an O vacancy near the interface of amorphous La2O3 on amorphous SiO2 (1.8 Å into the amorphous La2O3 from interface 1, at a site bonded to 4 La) was studied in DFT-HSE06 (remark: one site in one model; a metastable level; the glass itself may hold the carrier; the defect moves or rebonds away from this site; a nearby site is lower; a lower state of another sort isn't counted; not converged with the cell's size; a lower structure may be missing; this method missed its lab check), where its transition level above valence band of amorphous La2O3 (+2/+1) equals 4.52 eV, its transition level below conduction band of amorphous La2O3 (+2/+1) equals 0.20 eV, its transition level above valence band of amorphous SiO2 (+2/+1) equals 6.60 eV and its transition level below conduction band of amorphous SiO2 (+2/+1) equals 0.87 eV.